| Crystal | System | Functional | Remark | Result |
|---|---|---|---|---|
| clean (111) surface of copper | reaction Ru(EtCp)2 → C14H17Ru* + H* (by C-H scission; Ru(EtCp)2 = bis(ethylcyclopentadienyl)ruthenium) at a full inhibitor layer of aniline (bound by aniline → C6H6N* + ½ H2; 5.4 per nm²), less one molecule per cell,, 1.48 nm² surface unit cell, gas-phase pressure of 10 Pa | transition-state theory on optB88-vdW//r2SCAN+rVV10 | not checked against measurements; assumes that the H is carried off; with estimated vibrations | log10(r_net / s⁻¹) per site at 150 °C, competing reactions neglected -18.1; log10(r_net / s⁻¹) per site at 250 °C, competing reactions neglected -14.8; log10(r_net / s⁻¹) per site at 350 °C, competing reactions neglected -12.4 |
| amorphous SiO2 with 4.1 OH/nm² | reaction O-[C5H15N2Si]* + Ru(EtCp)2 → O-Ru(EtCp)* + [C5H15N2Si]EtCp (Ru(EtCp)2 = bis(ethylcyclopentadienyl)ruthenium) at a full inhibitor layer of tris(dimethylamino)(methyl)silane (bound by SiMe(NMe2)3 + H* → SiC5H15N2* + C2H7N; 1.4 per nm²), 1.45 nm² surface unit cell, gas-phase pressure of 10 Pa | transition-state theory on HSE06-D3(BJ)//r2SCAN+rVV10 | not checked against measurements; from a constrained structure, not a true saddle; one patch of a glass that a learned potential made; the final products' energy is unknown; the slab has a lower form; with estimated vibrations | log10(r_net / s⁻¹) per site at 150 °C, competing reactions neglected -54.6; log10(r_net / s⁻¹) per site at 250 °C, competing reactions neglected -44.8; log10(r_net / s⁻¹) per site at 350 °C, competing reactions neglected -38.1 |
| amorphous Al2O3 with 7.2 OH/nm² | reaction [C4H10O3P]* + Mo(cht)(CO)3 → [C4H10O3P]Mo(cht)(CO)2* + CO (Mo(cht)(CO)3 = tricarbonyl(cycloheptatriene)molybdenum) at a full inhibitor layer of butylphosphonic acid (bound by BuPO3H2 + OH* → PC4H10O3* + H2O; 5.4 per nm²), 1.11 nm² surface unit cell, gas-phase pressure of 10 Pa | transition-state theory on HSE06-D3(BJ)//r2SCAN+rVV10 | not checked against measurements; a higher saddle may lie on the way; from a constrained structure, not a true saddle; one patch of a glass that a learned potential made; the reference layer relaxed to a lower form; the slab has a lower form; with estimated vibrations | log10(r_net / s⁻¹) per site at 150 °C, competing reactions neglected -30.0; log10(r_net / s⁻¹) per site at 250 °C, competing reactions neglected -24.7; log10(r_net / s⁻¹) per site at 350 °C, competing reactions neglected -21.0 |
| TiN(100) (clean surface) | reaction MoO2Cl2 → MoO2Cl* + Cl* at a full inhibitor layer of butylphosphonic acid (bound by BuPO3H2 → PC4H10O3* + ½ H2; 5.6 per nm²), less one molecule per cell,, 1.78 nm² surface unit cell, gas-phase pressure of 10 Pa | transition-state theory on r2SCAN+rVV10 | not checked against measurements; the adsorbed precursor is ionized, so this holds only at about one per cell; the product can fall back, so it assumes a further step that takes 1 s; with estimated vibrations | log10(r_net / s⁻¹) per site at 250 °C, competing reactions neglected -11.9; log10(r_net / s⁻¹) per site at 400 °C, competing reactions neglected -12.4; log10(r_net / s⁻¹) per site at 550 °C, competing reactions neglected -12.7 |
| amorphous HfO2 with 6.7 OH/nm² | reaction OH* + HexSH → C6H13S* + H2O (HexSH = hexanethiol), 1.19 nm² surface unit cell, gas-phase pressure of 10 Pa | transition-state theory on ωB97M-V//r2SCAN+rVV10 | r2SCAN+rVV10 missed its lab check on sticking probabilities; a higher saddle may lie on the way; an approximate top, which may be no true saddle; one patch of a glass that a learned potential made | log10(r_net / s⁻¹) per site at 150 °C, competing reactions neglected 4.3; log10(r_net / s⁻¹) per site at 250 °C, competing reactions neglected 4.3; log10(r_net / s⁻¹) per site at 350 °C, competing reactions neglected 4.0; log10(r_net / s⁻¹) per site at 450 °C, competing reactions neglected 3.5 |
| a-Si3N4 with an areal density of 4.3 per nm² for NH2 and 4.3 per nm² for NH | reaction N-H* + MoCl5 → N-MoCl4* + HCl at a full inhibitor layer of CF3C2H4SH (bound by CF3C2H4SH + NH2* → C3H4SF3* + NH3; 3.4 per nm²), less one molecule per cell,, 1.16 nm² surface unit cell, gas-phase pressure of 10 Pa | transition-state theory on HSE06-D3(BJ)//r2SCAN+rVV10 | not checked against measurements; from a constrained structure, not a true saddle; its edge-sharing tetrahedra may be unusually reactive; one patch of a glass that a learned potential made; the reference layer relaxed to a lower form; the slab has a lower form; with estimated vibrations | log10(r_net / s⁻¹) per site at 250 °C, competing reactions neglected 0.7; log10(r_net / s⁻¹) per site at 400 °C, competing reactions neglected 0.0; log10(r_net / s⁻¹) per site at 550 °C, competing reactions neglected -0.3 |
| clean (110) surface of tungsten | reaction Mo(MeCp)(CO)2(NO) → Mo(MeCp)(CO)(NO)* + CO* (Mo(MeCp)(CO)2(NO) = dicarbonyl(methylcyclopentadienyl)(nitrosyl)molybdenum) at a full inhibitor layer of (dimethylamino)trimethylsilane (bound by SiMe3(NMe2) → SiC5H14N* + ½ H2; 2.0 per nm²), 1.48 nm² surface unit cell, gas-phase pressure of 10 Pa | transition-state theory on rev-vdW-DF2//r2SCAN+rVV10 | not checked against measurements; from a constrained structure, not a true saddle; other bonds change too; the inhibitors move aside, over an unknown barrier; the top may be a constrained point on the way into the layer; with estimated vibrations | log10(r_net / s⁻¹) per site at 150 °C, competing reactions neglected -5.7; log10(r_net / s⁻¹) per site at 250 °C, competing reactions neglected -5.0; log10(r_net / s⁻¹) per site at 350 °C, competing reactions neglected -4.5 |
| Si(110), with one H on each top Si atom | reaction Si-H* + BCl3 → Si-Cl* + BHCl2, 1.25 nm² cell, gas at 10 Pa | transition-state theory on HSE06-D3(BJ)//r2SCAN+rVV10 | r2SCAN+rVV10 missed its lab check on sticking probabilities | log10(r_net / s⁻¹) per site at 150 °C, competing reactions neglected -8.1; log10(r_net / s⁻¹) per site at 250 °C, competing reactions neglected -6.5; log10(r_net / s⁻¹) per site at 350 °C, competing reactions neglected -5.4; log10(r_net / s⁻¹) per site at 450 °C, competing reactions neglected -4.6 |
| clean (110) surface of molybdenum | reaction [C6H17N2Si]* + Hf(NMe2)4 → NMe2* + [C6H17N2Si]Hf(NMe2)3* (Hf(NMe2)4 = tetrakis(dimethylamido)hafnium) at a full inhibitor layer of bis(dimethylamino)dimethylsilane (bound by SiMe2(NMe2)2 → SiC6H17N2* + ½ H2; 2.0 per nm²), 1.54 nm² surface unit cell, gas-phase pressure of 10 Pa | transition-state theory on rev-vdW-DF2//r2SCAN+rVV10 | not checked against measurements; from a constrained structure, not a true saddle; the final products' energy is unknown; with estimated vibrations | log10(r_net / s⁻¹) per site at 150 °C, competing reactions neglected -38.4; log10(r_net / s⁻¹) per site at 250 °C, competing reactions neglected -32.3; log10(r_net / s⁻¹) per site at 350 °C, competing reactions neglected -28.1 |
| clean (0001) surface of ruthenium | reaction HfCl4 → HfCl3* + Cl* at a full inhibitor layer of pyridine (bound by pyridine → pyridine*; 2.5 per nm²), less one molecule per cell,, 1.57 nm² surface unit cell, gas-phase pressure of 10 Pa | transition-state theory on r2SCAN+rVV10 | not checked against measurements; an unconfirmed saddle; the inhibitors move aside, over an unknown barrier; the product can fall back, so it assumes a further step that takes 1 s; with estimated vibrations | log10(r_net / s⁻¹) per site at 150 °C, competing reactions neglected -1.2; log10(r_net / s⁻¹) per site at 250 °C, competing reactions neglected -0.8; log10(r_net / s⁻¹) per site at 350 °C, competing reactions neglected -0.6 |
| amorphous TiO2 with 4.1 OH/nm² | reaction O-H* + RuCp2 → O-Ru(C5H5)* + CpH (RuCp2 = bis(cyclopentadienyl)ruthenium), 1.46 nm² surface unit cell, gas-phase pressure of 10 Pa | transition-state theory on HSE06-D3(BJ)//r2SCAN+rVV10 | r2SCAN+rVV10 missed its lab check on sticking probabilities; one patch of a glass that a learned potential made | log10(r_net / s⁻¹) per site at 150 °C, competing reactions neglected -10.0; log10(r_net / s⁻¹) per site at 250 °C, competing reactions neglected -7.2; log10(r_net / s⁻¹) per site at 350 °C, competing reactions neglected -6.0; log10(r_net / s⁻¹) per site at 450 °C, competing reactions neglected -5.3 |